Simulation summary

(10-10) surface of fluorinated wurtzite-type ZnO, 11.9 F atoms/nm², reaction Zn* + 2 F* + 2 NH3(g) → Zn vacancy + Zn(NH2)2(g) + 2 HF(g) at a top Zn atom (originally bonded to 4 F and 1 O), periodic surface cell, 1.34 nm² in area / rev-vdW-DF2//r2SCAN+rVV10 (remark: r2SCAN+rVV10 missed its lab check on which materials etch; the surface is metastable, as it has a lower form) / overall energy of reaction per atom etched 3.22 eV
YF3(010), reaction Y* + 3 F* + SiI4(g) → Y vacancy + YF2I(g) + SiFI3(g) at a top Y atom (originally bonded to 8 F), 1.66 nm² cell / r2SCAN+rVV10 (remark: this method missed its lab check on which materials etch) / overall energy of reaction per atom etched 6.00 eV
fluorinated monoclinic ZrO2(-111) surface at a F coverage of 18.0 nm⁻², reaction Zr* + 4 F* + 4 H2(g) → Zr vacancy + ZrH4(g) + 4 HF(g) at a top Zr atom (originally bonded to already come out onto the surface, 6.4 Å from its site, and has 6 F), 1.33 nm² supercell with the surface rebuilt / RPBE//r2SCAN+rVV10 (remark: r2SCAN+rVV10 missed its lab check on which materials etch; the surface has many rebuilt forms, and lower ones may exist; the surface is metastable, as it has a lower form) / overall energy of reaction per atom etched 10.02 eV
(0001) surface of LaF3, reaction La* + 3 F* + SiBr4(g) → La vacancy + LaF2Br(g) + SiFBr3(g) at a top La atom (originally bonded to 9 F), periodic surface cell, 1.33 nm² in area / ωB97M-V//r2SCAN+rVV10 (remark: r2SCAN+rVV10 missed its lab check on which materials etch) / overall energy of reaction per atom etched 5.88 eV
fluorinated β-Ga2O3(010), θ(F) = 11.6 nm⁻², reaction Ga* + 3 F* + 2 pyridine(g) → Ga vacancy + GaF3(py)2(g) (py = pyridine) at a top Ga atom (originally bonded to 3 F and 2 O), periodic surface cell, 1.37 nm² in area / rev-vdW-DF2//r2SCAN+rVV10 (remark: not checked against measurements; the surface is metastable, as it has a lower form) / overall energy of reaction per atom etched 1.52 eV
β-ZrF4(-111) slab, reaction Zr* + 4 F* + 2 PMe3(g) → Zr vacancy + ZrF4(PMe3)2(g) at a top Zr atom (originally bonded to 6 F), periodic surface cell, 1.80 nm² in area / rev-vdW-DF2//r2SCAN+rVV10 (remark: not checked against measurements) / overall energy of reaction per atom etched 0.61 eV
chlorine-terminated m-HfO2(-111) with a Cl surface density of 9.2 nm⁻², reaction Hf* + 4 Cl* + Hdmae(g) → Hf vacancy + HfCl3(dmae)(g) + HCl(g) (dmae = 2-dimethylaminoethoxide) at a top Hf atom (originally bonded to 4 O and 3 Cl), periodic surface cell, 1.31 nm² in area / RPBE//r2SCAN+rVV10 (remark: r2SCAN+rVV10 missed its lab check on which materials etch; includes the strain of a crowded layer; may include a rearrangement of the surface) / overall energy of reaction per atom etched -2.47 eV
InF3(s) (R-3c), etch reaction InF3(s) + 3 HI(g) → InI3(g) + 3 HF(g) / HSE06-D3(BJ)//r2SCAN+rVV10 (remark: only r2SCAN+rVV10 has a lab check's verdict) / overall energy of reaction per atom etched 0.06 eV
ScF3(100) surface at a six-coordinate site, reaction Sc* + 3 F* + 2 SiCl4(g) → Sc vacancy + ScFCl2(g) + 2 SiFCl3(g) at a top Sc atom (originally bonded to 6 F), periodic surface cell, 1.62 nm² in area / rev-vdW-DF2//r2SCAN+rVV10 (remark: r2SCAN+rVV10 missed its lab check on which materials etch; includes a rearrangement of the surface; the vacancy's form may be peculiar to r2SCAN+rVV10) / overall energy of reaction per atom etched 3.72 eV
amorphous AlOF model, reaction Al* + 3 F* + SiBr4(g) → Al vacancy + AlF2Br(g) + SiFBr3(g) at a top Al atom (originally bonded to 4 F and 2 O), 1.39 nm² supercell with the surface rebuilt / r2SCAN+rVV10 (remark: this method missed its lab check on which materials etch; one site of one small amorphous model) / overall energy of reaction per atom etched 5.25 eV
(110) surface of ZnF2, reaction Zn* + 2 F* + 2 Hacac(g) → Zn vacancy + Zn(acac)2(g) + 2 HF(g) at a top Zn atom (originally bonded to 5 F), periodic surface cell, 1.65 nm² in area / RPBE//r2SCAN+rVV10 (remark: r2SCAN+rVV10 missed its lab check on which materials etch) / overall energy of reaction per atom etched 1.30 eV
amorphous Al2O3 with 7.2 F/nm², reaction Al* + 3 F* + Al(CH3)3(g) → Al vacancy + AlF2(CH3)(g) + AlF(CH3)2(g) at a top Al atom (originally bonded to 2 O and 2 F), periodic surface cell, 1.11 nm² in area / HSE06-D3(BJ)//r2SCAN+rVV10 (remark: r2SCAN+rVV10 missed its lab check on which materials etch; one patch of a glass that a learned potential made; the surface is metastable, as it has a lower form) / overall energy of reaction per atom etched 2.80 eV
CuI(s) (F-43m), etch reaction CuI(s) + 2 CO(g) → CuI(CO)2(g) / HSE06-D3(BJ)//r2SCAN+rVV10 (remark: only r2SCAN+rVV10 has a lab check's verdict) / overall energy of reaction per atom etched 0.70 eV
(001) surface of CuCl2, reaction Cu* + 2 Cl* + 2 Hhfac(g) → Cu vacancy + Cu(hfac)2(g) + 2 HCl(g) at a top Cu atom (originally bonded to 4 Cl), periodic surface cell, 1.67 nm² in area / r2SCAN+rVV10 (remark: this method missed its lab check on which materials etch; a lower magnetic state may exist) / overall energy of reaction per atom etched 2.86 eV
α-AlF3 (01-12) surface with one additional AlF3 unit on it, reaction Al* + 3 F* + 3 CH4(g) → Al(CH3)3(g) + 3 HF(g) at the added Al atom (originally bonded to 5 F), periodic surface cell, 1.92 nm² in area / ωB97M-V//r2SCAN+rVV10 (remark: r2SCAN+rVV10 missed its lab check on which materials etch) / overall energy of reaction per atom etched 9.10 eV
F-terminated bixbyite In2O3(111) (3.4 F nm⁻²), reaction In* + 3 F* + 3 CH4(g) → In vacancy + In(CH3)3(g) + 3 HF(g) at a top In atom (originally bonded to 3 O and 3 F), periodic surface cell, 1.78 nm² in area / rev-vdW-DF2//r2SCAN+rVV10 (remark: r2SCAN+rVV10 missed its lab check on which materials etch) / overall energy of reaction per atom etched 8.08 eV